Computed values

## Ge₂PdRu in No. 4, -2.4% biaxial strain in the (001) plane
MACE-MPA-0 (machine-learned potential) results
strain energy E_s: 10.15 meV atom⁻¹
mean in-plane normal stress in the tension-positive convention: -4.615 GPa